Simulation summary

| compound | symmetry | system | expt. | theory | remark | result |
|---|---|---|---|---|---|---|
| orthorhombic IrNb₂PtSi₂ | Pmc2₁, no. 26 | superlattice, 1/1 stacking | - | GGA-PBEsol | - | incompressibility 250 GPa |
| Cs2KCu3AsP | R3m | - | - | r²SCAN | - | mean atomic volume 28.9 Å³ per atom |
| tetragonal AlFe₆NSc | P4mm, no. 99 | superlattice, 1/1 stacking | - | MACE-MPA-0 (machine-learned potential) | doubtful: it relaxed to a cell whose proportions differ from the given one's by over 8% | Debye temperature derived from elastic moduli 440.9 K |
| Am2O2BrCl | P21/m | 2 + 2 superlattice | - | GGA-PBEsol | doubtful | mean density of states in a window of roughly ±0.4 eV centred on E_F 1.431 states/eV per atom; spin polarization near the Fermi level 100 % |
| monoclinic S₂SeTeZr₂ | Pm, no. 6 | superlattice, 1/1 stacking | - | rev-vdW-DF2 | - | mean atomic volume 25.3 Å³ per atom |
| Po2Bi2S | - | sheet, two layers, parallel, Po over Po | - | MS0 | - | conduction band minimum below the vacuum level 4.37 eV |
| tetragonal CoMoNiW | P4/nmm, no. 129 | superlattice, 1/1 stacking | - | DFT-LDA | - | mean density of states in a window of roughly ±0.4 eV centred on E_F 0.871 states/eV per atom; largest atomic spin magnetic moment 0.000 Bohr magnetons |
| CdNiSn2N4 | P2221 | 2 + 2 superlattice | - | r²SCAN | - | mean density of states in a window of roughly ±0.4 eV centred on E_F 0.095 states/eV per atom; spin polarization near the Fermi level -53.68 %; largest atomic spin magnetic moment 1.569 Bohr magnetons |
| Ti4MnCr | Cmme | 2 + 2 superlattice | - | v2-sregTM | - | net spin moment 0.30 μB/atom |
| tetragonal CdHgS₂ | P4/nmm, no. 129 | superlattice, 2/2 stacking | - | HSE | - | calculated E_g 0.00 eV |
| orthorhombic HgSeTe₂Zn₂ | C222, no. 21 | - | - | r2SCAN+SOC | doubtful: it includes the strain energy of another functional's geometry | formation energy -0.36 eV/atom |
| monoclinic AlGa₂MgZn₄ | C2/m, no. 12 | superlattice, 1/1 stacking | - | MACE-MPA-0 (machine-learned potential) | - | incompressibility 57 GPa |
| orthorhombic BaCu₂Ge₄Sr | Amm2, no. 38 | superlattice, 1/1 stacking | - | PET-MAD-S 1.6 (machine-learned potential) | - | mean atomic volume 21.6 Å³ per atom |
| tetragonal As₂LaO₂YZn₂ | P4mm, no. 99 | superlattice, 1/1 stacking | - | DD-r2SCANH | - | median of the energy distribution of optical transitions 4.977 eV |
| hexagonal molybdenum diarsenide | P6₃/mmc, no. 194 | - | MoAs2 (C2/m): band gap 0 eV (a metal, no gap) | GGA-PBEsol | - | calculated E_g 0.00 eV |
| triclinic HInSe | P1̄, no. 2 | - | - | PET-OMAD-S+D3(BJ) (machine-learned potential) | doubtful: it relaxed to a cell whose proportions differ from the given one's by over 8% | formation energy -0.26 eV/atom |
| beta-CCuNS | R3m, no. 160 | - | - | HSE | - | conduction-band effective mass 0.51 m_0 |
| trigonal MgO₂Zn | P3m1, no. 156 | superlattice, 2/2 stacking | - | HSE06+BSE | - | refractive index at λ = 589 nm from the Bethe–Salpeter equation 1.967 |
| hexagonal Ga₂STe | P6₃mc, no. 186 | - | - | r2SCAN+D3(BJ) | - | conduction-band effective mass 0.20 m_0 |
| trigonal Mo₂Se₄Te₄TiV | P3m1, no. 156 | superlattice, 1/1 stacking | - | rSCAN | - | mean density of states in a window of roughly ±0.4 eV centred on E_F 0.340 states/eV per atom; spin polarization near the Fermi level 15.65 %; largest atomic spin magnetic moment 1.304 Bohr magnetons |
| tetragonal lead titanate | - | - | refractive index 2.668 (ceramic, at 633 nm) | HSE | - | E_onset (α = 10 μm⁻¹) 4.699 eV; optical reflectance for 589 nm light 15.48 %; refractive index at 589 nm 2.297; absorption index k at 589 nm 0.000; refractive index at 193 nm 2.793; absorption index k at 193 nm 1.131 |
| orthorhombic Co₂FeIr₄Mn | Pmmm, no. 47 | superlattice, 2/2 stacking | - | HSE | not the ground state | calculated E_g 0.00 eV |
| CdTiAlGa | Pmmm | 3 + 3 superlattice | - | r²SCAN | - | mean atomic volume 16.7 Å³ per atom |
| tetragonal CoCuGaRu | P4mm, no. 99 | - | - | DFT-LDA | - | net spin moment 0.40 μB/atom |